DFT results

hydroxylated wurtzite ZnO(0001), with 5.6 bridging OH per nm², In atom (in C2H7InNO; bonded to O and N, and to 2 O of the surface) of the adsorbed product of the step O-In(NMe2)2* + H2O → O-In(NMe2)(OH)* + HNMe2 (earlier: In(NMe2)3 monomer binds at O-H and loses NMe2 as HNMe2), coverage 0.92 per nm² by r2SCAN ΔSCF on r2SCAN+rVV10 geometries (remark: not checked against measurements; the slab has an unscreened polarization field; the product may have lower forms) => core-level In 3d5/2 binding-energy shift (relative to In bonded to 3 N in gaseous In(NMe2)3) -2.67 eV, initial-state part of the In 3d5/2 shift (relative to In bonded to 3 N in gaseous In(NMe2)3) -1.94 eV, final-state (screening) part of the In 3d5/2 shift (relative to In bonded to 3 N in gaseous In(NMe2)3) -0.73 eV
bare InP(110), surface In atom (bonded to 3 P, and to F of the adsorbate; 0.3 Å below the adsorbate-free surface's top heavy atom) beside the adsorbed product of the step WF6 → WF5* + F*, coverage 0.68 per nm² by PBEsol ΔSCF on r2SCAN+rVV10 geometries (remark: its lab check passed, but had no case like this; the product may have lower forms) => In 3d5/2 binding energy shift relative to the substrate peak -0.08 eV
clean Ge(100)-p(2×2) with buckled dimers, In atom (in CH3In; bonded to C, and to 2 Ge of the surface) of the adsorbed product of the step InMe2* → InMe* + Me* (earlier: InMe3 dissociates at its bond to Me), coverage 0.78 × 10¹⁴ cm⁻² by PBEsol ΔSCF on r2SCAN+rVV10 geometries (remark: not checked against measurements; the product may have lower forms) => core-level shift (CLS) of In 3d5/2 relative to indium coordinated by 3 C in a free trimethylindium molecule -1.59 eV
bare bixbyite In2O3(111), surface In atom (bonded to 5 O, and to I of the adsorbate; 0.8 Å below the adsorbate-free surface's top heavy atom) beside reacted SiH2I2 (split into H2ISi (on O) and I (on In)), coverage 0.56 per nm² by PBEsol ΔSCF on r2SCAN+rVV10 geometries (remark: its lab check passed, but had no case like this; other products may be lower) => In 3d5/2 binding energy shift relative to the substrate peak -0.12 eV
amorphous InGaZnO4 surface at a coverage of 6.9 OH per nm², In atom (in C5H8InO3; bonded to 3 O, and to 3 O of the surface) of the adsorbed product of the step O-In(acac)2* + H2O → O-In(OH)(acac)* + Hacac (earlier: In(acac)3 binds at O-H and loses acac as Hacac), coverage 0.86 × 10¹⁴ cm⁻² by PBEsol ΔSCF on r2SCAN+rVV10 geometries (remark: not checked against measurements; one small patch, and a learned potential made the glass; the surface is metastable, as it has a lower form; the product may have lower forms) => core-level In 3d5/2 binding-energy shift (relative to In bonded to 6 O in gaseous In(acac)3) -0.65 eV